Calculated properties

MACE-MPA-0+D3(BJ) (machine-learned potential) gives SrPtO3 (space group Cmcm) a softest optical mode frequency at q = 0 (negative if unstable) of 86.41 cm^-1.
MS-PBEl predicts that Zr$_4$MoN$_4$ (space group I4/m) (-0.75% biaxial strain in the (001) plane) has an atomic volume of 12.6 Å³ per atom.